Simulation summary

An O atom (bonded to 1 In, 1 Ga and 1 Zn; 3.43 Å from the defect) at interstitial H (charge -1; as H on metal; nearest metals Ga at 1.6 Å, In at 2.4 Å, Zn at 2.9 Å, Ga at 2.9 Å and Ga at 3.0 Å) in amorphous InGaZnO_x (In/Ga/Zn molar ratio 1/3/6) was studied in LAK on r2SCAN geometries (remark: such values missed their lab check; a learned potential made the glass; usually not the lowest form at this charge), where its oxygen-17 quadrupolar coupling C_Q equals 5.48 MHz.